Simulation summary

threefold-coordinated Si atom bonded to two Si and one O, close to the interface of HfO2/SiO2 on Si(001), 0.5 Å into the Si from interface 4, the lower (001) face of Si against SiO2, total charge 0, reaction: Si-F → bare Si + F in a nearby bond
functional: HISS
remark: one path at one site in one model; the bonds that change differ from those named; not checked against measurements
forward barrier: 2.96 eV
reverse barrier: 0.80 eV
reaction energy (final less initial state): 2.15 eV

thermal ALD of Mo on Mo(110) from MoHCp(CO)3, then H2O2, doses: 10 Pa for 2 s then 100 Pa for 10 s, with 5 s purges
functional: a mean-field microkinetic model on RPBE//rev-vdW-DF2 (worse than guessing on published processes)
remark: this model missed its lab check; the model has no sink for the precursor's carbon, so any that stays limits growth; saturation is unsure, as dense layers rebuild the surface; self-limited growth; growth that counts as self-limited may still rise with the dose
net Mo growth per cycle (400 °C): 3.1 atoms/nm²

Cl⁻ production by DEA to gas-phase SnClI2 with SnI2 as the neutral fragment
functional: CCSD(T)//ωB97X-D3(BJ)
remark: not checked against measurements
thermochemical threshold energy at 0 K: -1.47 eV

clean Al(111) surface, surface Al atom (bonded to 9 Al, and to Si of the adsorbate; 0.2 Å above the adsorbate-free surface's top heavy atom) beside reacted SiH2Cl2 (split into ClH2Si (on Al) and Cl (on Al)), adsorbed at an areal density of 0.91/nm²
functional: RPBE ΔSCF on r2SCAN+rVV10 geometries
remark: its lab check passed, but had no case like this; other products may be lower
core-level Al 2p3/2 binding energy (from the Fermi level, calibrated to one measured line): 72.54 eV
core-level Al 2p3/2 binding-energy shift (relative to the substrate's own line): -0.10 eV

WSi2 in I4/mmm, free-standing [100] nanowire (d = 1.06 nm), wire stoichiometry W7Si14, 21 atoms in the 1D unit cell, temperature 300 K, axial current flow
functional: r2SCAN
remark: not checked against measurements; magnetic here, unlike the bulk, perhaps spuriously; functionals differ widely on its moments; its moments gain little, and may vanish with more k-points
ballistic conductance (Fermi level shifted by -0.2 eV): 6.60 G₀
ballistic conductance (Fermi level shifted by -0.1 eV): 4.22 G₀
ballistic conductance (Fermi level shifted by +0.1 eV): 5.21 G₀
ballistic conductance (Fermi level shifted by +0.2 eV): 6.65 G₀

gaseous AlMe2(NiPr2)⁻, doublet, anion of: (diisopropylamido)dimethylaluminium
functional: ωB97X-D3(BJ)
remark: the ion is at best metastable
zero-point energy: 7.230 eV

Sb4 cluster adsorbed on monolayer WSe2, most favorable adsorption geometry found, cluster unreacted with the surface
functional: rev-vdW-DF2
remark: the same calculation in r2SCAN+rVV10 missed its lab check
binding energy per atom against isolated adatoms (positive if bound): 2.26 eV
energy to detach one atom as an isolated adatom: 3.64 eV
binding energy per atom against free atoms (positive if bound): 2.56 eV
energy to split into adsorbed clusters of 2 and 2 atoms: 2.91 eV

the aqueous cleavage of the Si-H bond of SiH(GeH3)2-H (a cluster model of SiGe) by OH⁻, 3 further explicit waters, etchant at 1 mol/L, associative path
functional: LC-ωPBE-D3(BJ)/SMD//B3LYP-D4
remark: this method missed its lab check
Gibbs energy barrier at 25 °C (largest rise from the reactants or any minimum reached first): 78.9 kJ/mol
log10 of the Eyring rate per bond in s⁻¹ (25 °C, 1 mol/L of etchant): -1.0

CsCl-type NiAl, vanadium dopant on a Ni site
functional: PBEsol
remark: not checked against measurements
relaxation volume: 5.9 Å³
local moment on the solute: 1.6 μB
change in the total moment from the defect: 2.3 μB
slope of the formation energy with tensile biaxial strain in the (001) plane: -45 meV/%
slope of the formation energy with tensile strain under uniaxial stress along [100]: -13 meV/%

monoclinic HfO2 in P2_1/c, Mg dopant on a Hf site (Mg_Hf), spin-polarized, total moment 1 μB at charge state -1 and 0 μB at charge state -2
functional: HSE06
remark: one charge is never the lowest (negative U); from an extrapolated curve; such values missed their lab check
relaxation energy (charge -1, from the geometry of charge -2): 1.07 eV
Huang Rhys factor (charge -1, from the geometry of charge -2): 31

the gas-phase dissociative ionization e⁻ + EtCOMe → CH3CH2C(O)CH2⁺ (rearranged) + H + 2 e⁻, parent molecule: 2-butanone
functional: B2GP-PLYP-D3(BJ)//ωB97X-D3(BJ)
remark: this method's mean absolute error is over its lab check's limit
thermochemical threshold energy at 0 K: 10.59 eV

gas-phase reaction MgF2 → MgF + F
functional: ωB97M-V//PBE0-D3(BJ)
remark: not checked against measurements
bond dissociation enthalpy at 298 K: 580.0 kJ/mol
Gibbs energy of reaction at 298 K and 1 bar: 540 kJ/mol
Gibbs energy of reaction at 500 K and 1 bar: 513 kJ/mol
Gibbs energy of reaction at 700 K and 1 bar: 486 kJ/mol

isolated neutral H–Ga diatomic system, most stable electronic state found, E = 0 for the dissociated atoms
functional: scalar-relativistic LDA
remark: not checked against measurements
interaction energy (1.2 Å apart): -1.160 eV
interaction energy (1.3 Å apart): -2.167 eV

MgO in Fm-3m, under [111] uniaxial tensile stress
functional: PBEsol
remark: not checked against measurements; in r2SCAN an instability sets in before the peak
engineering tensile strain at the peak stress: 40 %

two-quintuple-layer α-In2Se3 slab with stacking sequence AbBcA-BaCcB and both tetrahedral sides turned away from the van der Waals gap, vertical pressure P_z = 0.5 GPa, site labels in bottom-up order, uppercase anions
functional: HSE06-D3(BJ) on r2SCAN+rVV10 geometries
remark: not checked against measurements; a layer's own planes slip at some shifts, so it may keep its form only by symmetry
electrostatic potential step (vacuum above minus below): 17.5 mV

interstitial oxygen in amorphous gallium zinc oxide (Ga:Zn = 1:5), at a site where it relaxes in charge state 0 to a peroxide ion, with O–Zn bonds of 1.93 and 2.08 Å on one O and 1.94 and 1.98 Å on the other
functional: HSE06
remark: a learned potential made the glass; not checked against measurements, and a related check on crystals missed; a single hole may be bound too weakly; one site in one model; includes a lasting rearrangement of the glass; a lower form of another sort isn't counted
effective correlation energy U: -1.40 eV

bare Cu(111) surface, ordered monolayer of the carboxylic acid C7HF5O2 (R-COOH → RCOO* + ½ H2, R = pentafluorophenyl), coverage 3.04 molecules nm⁻², 1 per surface cell
functional: optB88-vdW on rev-vdW-DF2 geometries
remark: not checked against measurements; noisy by about 0.05 eV
work function of the uncoated surface: 5.07 eV

single Rh adatom at an Bi-substituted B-type step of Rh(111), with every second edge atom replaced by Bi
functional: r2SCAN+rVV10
remark: this method missed its lab check on barriers; the slab's magnetism may be an artefact; the added element's arrangement is assumed
hopping barrier on the upper terrace: 0.172 eV

HF adsorbed on hydroxylated bixbyite Y2O3(111), with 3.1 bridging OH per nm², coverage 0.52 per nm², reacted: split into F (on Y) and H (on O), 1 F-H bond opened
functional: ωB97M-V//r2SCAN+rVV10
remark: not checked against measurements; other products may be lower
reactive adsorption energy from the gas (negative if exothermic): -2.38 eV

hexagonal CdS, interstitial N atom (N_i)
functional: r2SCAN+rVV10 with HSE06 band edges
remark: a lower state may be missing; such peaks were too low in GaN
emission peak if radiative (hole capture at charge 0): 0.65 eV

2H-AlN, Ir dopant on an Al site (Ir_Al), charge state +2
functional: PBEsol (partly with r2SCAN force constants) + T-matrix
remark: not checked against measurements; the defect's scattering is probably a little low; a weak resonance can come from the cell's size; from a small supercell, whose images affect the defect strongly
resonant phonon-scattering frequency: 2.1 THz

L12 LaSn3 in Pm-3m
functional: r2SCAN
remark: not checked against measurements; the lattice has imaginary phonons at 295 K in one or more functionals
Fermi surface area summed over both spins: 32.0 Å⁻²
mean Fermi velocity: 10.1 ×10⁵ m/s
density of states at the Fermi level: 0.625 states/(eV atom)

Σ11 (113)[1-10] symmetric tilt grain boundary of CaF2-structured CoSi2 with substitutional Co on Si sites, solute coverage 2.13 atoms/nm²
functional: r2SCAN + Landauer transport
remark: this method missed its lab check on pure metals' clean boundaries; what a magnetic solute adds depends strongly on the functional; the functionals differ on the solute's moment; may not be converged
specific resistance added to the clean boundary's: -0.45 fΩ m²
specific resistance: 1.54 fΩ m²
mean electron reflection probability: 55.2 %
Landauer conductance per area: 0.3593 ×10¹⁵ S/m²

C at the coincidence interface of Ru(0001) with two sheets of graphene, most stable interstitial site, one solute atom per 0.82 nm², matched at 13:16 surface cells, rotated by 13.9°, graphene strained by -1% and -1%
functional: r2SCAN+rVV10
remark: not checked against measurements; an idealized interface, with no sites tried inside the graphene
segregation energy from an interstitial site in bulk Ru (negative if bound): -0.26 eV